a hydrogen-like model (on r²SCAN's band mass) predicts that Nb on Zr's site in ZrTaN3 [Pnma] (remark: a hydrogen-like estimate) has a niobium donor binding energy of 0.03 eV and a depth of the deepest CTL from the closest band edge of 0.03 eV.
r²SCAN gives tetragonal ZrCd [P4/nmm, No. 129] a calculated bandgap energy of 0.00 eV.
HSE06 predicts that Nd2ZnPtO6 [P21/c] (remark: 4f levels left out) has a calculated minimum direct band gap of 3.39 eV.
r²SCAN+rVV10 predicts that monoclinic Tb3SnTe2 [C2/c, No. 15] has an E_f of -1.44 eV per atom.
r²SCAN+rVV10 predicts that rhombohedral Ca3MoO6 [R-3, No. 148] has an E_f of -2.98 eV per atom.
the study of adsorption in BEEF-vdW (on RPBE's structures) predicts that orthorhombic Pd4InAs (114) [Pnma, No. 62] has a Bayesian error estimate for the CO adsorption energy (BEEF-vdW) of 0.14 eV.
HSE06 gives monoclinic AgCuZnSiTe4 [Pc, No. 7] a net magnetic moment μ of 0.00 μB/atom.
r²SCAN+U gives monoclinic CaLaGaMoO6 [Pc, No. 7] a shear modulus μ of 76 GPa and a Young's modulus of 201 GPa.
r²SCAN predicts that Zr3NbC4 [R-3m] has a shear modulus μ of 187 GPa and a Young's modulus of 450 GPa.
r²SCAN predicts that hexagonal ErNbN2 [P63/mmc, No. 194] has an E_f of -1.75 eV per atom.
r²SCAN+rVV10 predicts that trigonal Ba9In3O2 [P-3m1, No. 164] has an incompressibility of 25 GPa.
HSE06 gives orthorhombic tungstia (WO3) [Pbcm, No. 57] a net magnetic moment μ of 0.00 μB/atom.
r²SCAN predicts that the (112) surface of Pd8Au2Tl [C2/m] has a work function Φ of 5.05 eV.
r²SCAN gives rhombohedral Cu3RuO6 [R-3, No. 148] a shear modulus μ of 70 GPa and a Young's modulus of 186 GPa.
the study of a defect (r²SCAN, against HSE06's band edges, with one trapped carrier's self-interaction removed) gives Ga on Si's site in BaSiO3 [P212121] a mid-gap defect formation energy in the most favourable chemical-potential limit of 0.50 eV.
r²SCAN+rVV10 predicts that monoclinic ZnSnSbP [Cc, No. 9] has a volume per atom of 26.4 Å3/atom.
r²SCANh predicts that Be15SnSi16As32 [I-4] has a net magnetic moment μ of 0.00 μB/atom.
r²SCAN+U gives tetragonal MnSb2O4 [P42/mbc, No. 135] an E_f of -1.67 eV per atom.
r²SCAN+U gives Ca16CrMo15O48 [P-1] an incompressibility of 180 GPa.
r²SCAN+rVV10 predicts that the (0001) facet of trigonal magnesium thioaluminate (MgAl2S4) [P-3m1, No. 164] has an ionization potential (IP) of 5.61 eV.
HSE06 gives tetragonal LaZn2PN4 [I-42m, No. 121] an E_f of -0.77 eV per atom.
r²SCANh predicts that In31AsO48 [R3] has an E_f of -1.79 eV per atom.
HSE06 gives Cu2InBSe4 [I-4] a calculated minimum direct band gap of 1.76 eV.
r²SCAN+rVV10 gives orthorhombic ordered Ga2Te2.5S0.5 [Pmm2, No. 25] a shear modulus μ of 19 GPa and a Young's modulus of 47 GPa.
r²SCAN+rVV10 gives orthorhombic LaGaOS2 [Pbcm, No. 57] a mass density of 5.23 g/cm^3, an E_hull (compound itself excluded from the hull) of -36 meV atom⁻¹ and an E_coh of 5.45 eV per atom.
r²SCAN predicts that cubic WRu2Zn (110) [Fm-3m, No. 225] has a work function Φ of 4.83 eV.
r²SCAN+rVV10 gives interstitial Be in orthorhombic Cd2ZnSe2S [Cmc21, No. 36] (remark: with one Zn atom pushed out of its site, with the framework broken) a Be binding energy (one added atom) of -2.13 eV.
r²SCAN predicts that tetragonal Mg4AuHg3 (111) [P4/mmm, No. 123] has a work function Φ of 3.96 eV.
r²SCAN gives cubic Ca4Ta6O19 [I23, No. 197] a shear modulus μ of 33 GPa and a Young's modulus of 90 GPa.
an optimally tuned hybrid with spin-orbit coupling gives CdAlAsSe [Pca21] a calculated bandgap energy of 2.52 eV.
the study of adsorption in HSE06 (starting from r²SCAN+rVV10's structures) gives orthorhombic BaCaSn (101) [Pnma, No. 62] a DFT-HSE06 adsorption energy of atomic sulfur of -2.20 eV.
r²SCAN gives interstitial H in ThSi2-type yttrium disilicide [I41/amd, No. 141] a relaxation volume of one H interstitial of 2.2 Å3 and a change in total magnetic moment of the cell on adding one H atom of 0.00 Bohr magnetons.